Within LDA, PbFCl-type lanthanum fluoride selenide (remark: doubtful) is found to have a mean electronic relative permittivity of 6.713 and a long-wavelength refractive index (mean over directions) of 2.591.